Compound & System & Method & Remark & Nearest-neighbor distance from adsorbate Ru to surface Ru [angstrom] & Shortest C-Ru distance (adsorbate C, surface Ru) [angstrom] & Shortest O-Ru distance (adsorbate O, surface Ru) [angstrom] & Longest ruthenium-carbon bond length in the adsorbate [angstrom] & Largest C-C bond length inside the adsorbate [angstrom] & Longest carbon-oxygen bond length in the adsorbate [angstrom] \\
\hline
Ru(tmm)(CO)3 adsorbed on Ru(10-15) precovered with 2.4 tmm per nm² & 1.69 nm² cell, tmm: trimethylenemethane & rev-vdW-DF2 & a ligand is bound by another atom than usual & 2.62 & 2.04 & 2.21 & 2.17 & 1.46 & 1.28 \\